Calculations on Ba2MgIn3 in Cm (at 1.5 GPa) with rev-vdW-DF2 yield a volume of 32 Å³/atom.

Calculations on orthorhombic Ca2SbPtN2 in Pmmm, #47 with r2SCAN yield a volume of 18 Å³/atom.

With PET-OMAD-S (machine-learned potential), we obtain for orthorhombic ordered Ga1.5Al0.5NSb in Cmm2, #35 a volume of 18 Å³/atom.

With LDA, we obtain for orthorhombic Cd4PbTe5 in Imm2, #44 a volume of 36 Å³/atom.